DFT results

- Ga2Al4As3Sb3 (P3m1): r2SCAN+rVV10 energy of formation -0.32 eV per atom
- Sr2ZnH6 (P-3m1): HSE06 hybrid DFT (remark: doubtful: it includes the strain energy of another functional's geometry) energy of formation -0.38 eV per atom
- C$_{26}$H$_8$I$_2$F$_{14}$N$_2$O$_4$ (No. 2): rVV10 energy of formation -0.71 eV per atom
- Cd$_3$Zn$_3$SSe$_5$ (No. 156): r2SCAN meta-GGA energy of formation -0.77 eV per atom
- Sn$_4$CuMnSc$_2$ (No. 38): SevenNet-l3i5 (machine-learned potential) energy of formation -0.26 eV per atom
- AlAsO$_4$ (No. 63): DFT-LDA (remark: doubtful: it includes the strain energy of another functional's geometry) energy of formation -2.16 eV per atom [lab value: AlAsO4 (P3121): formation enthalpy = -1431.1 kJ/mol (298.15 K)]
- AgZrF$_6$ (No. 225): PET-MAD-S 1.6 (machine-learned potential) energy of formation -2.93 eV per atom
- Au2Ga2Se3S (Fmm2): DFT (PBEsol) energy of formation -0.05 eV per atom
- CuLi$_4$Br$_5$ (No. 160): HSE06 hybrid DFT energy of formation -1.50 eV per atom
- TiSc$_2$C$_3$ (No. 164): r2SCAN meta-GGA energy of formation -0.56 eV per atom
- Au$_2$Si (No. 225): BLYP energy of formation 0.15 eV per atom
- NiPdTi$_2$Si$_4$ (No. 6): r2SCAN+rVV10 energy of formation -0.53 eV per atom
- GaPtIrFe (No. 216): DFT (PBEsol) energy of formation -0.21 eV per atom
- ZnPb$_2$NSb (No. 11): DFT (PBEsol) energy of formation 0.25 eV per atom
- B2NP (P3m1): PET-OMat-S (machine-learned potential) (remark: doubtful: it includes the strain energy of another functional's geometry) energy of formation 0.07 eV per atom
- CsRbOsO4 (I-4), I-4 order with 78% unlike pairs: TM energy of formation -1.31 eV per atom